Calculated properties

crystal  symmetry  system  method  result
MnPtAl  P6₃/mmc  -  DFT (PBEsol)  electronic DOS in a window of about ±0.2 eV centered on the Fermi energy 0.587 states/eV per atom; spin polarization ratio near the Fermi energy -37.95 %; maximum spin magnetic moment on a single atom 3.167 μB
TaFe₆Ga  P4/mmm  under uniaxial strain of +3% in the [001] direction, other dimensions fixed  DFT (PBEsol)  electronic DOS in a window of about ±0.2 eV centered on the Fermi energy 0.657 states/eV per atom; spin polarization ratio near the Fermi energy -52.38 %; maximum spin magnetic moment on a single atom 2.157 μB; uniaxial tensile stress (negative in compression) 7.704 GPa